| Formula | System | Functional | Remark | ⁷¹Ga quadrupole coupling C_Q (eQV_zz/h) [MHz] | EFG asymmetry parameter η |
|---|---|---|---|---|---|
| amorphous InGaZnO4 | Ga atom (neighbours O at 1.85, 1.85 and 1.90 Å; H at 1.60 Å; nearest metal Zn at 3.05 Å; 1.6 Å from the defect) at an O vacancy holding one H (charge +1; as H on metal; the missing O was bonded to 1 Ga and 2 Zn; nearest metals Ga at 1.7 Å, Zn at 2.2 Å, Zn at 2.3 Å, Ga at 3.2 Å and Ga at 3.4 Å) | LAK on r2SCAN geometries | such values missed their lab check; a learned potential made the glass | -12.7 | 0.58 |